Simulation summary

Within r2SCAN, YIr3 [C2/m] is found to have a shortest distance between two atoms of 2.620 Å. Within HSE12s, a (100)-oriented Li3ClI2 surface [Imm2] (8.6 Å thick film) is found to have an electron affinity of 1.78 eV.